First-principles data

Calculations on cubic rubidium magnesium chloride (+1% biaxial strain in the (110) plane) with r²SCAN yield an elastic strain energy of 1.123 meV per atom and an average in-plane normal stress (+ tensile, − compressive) of 0.704 GPa.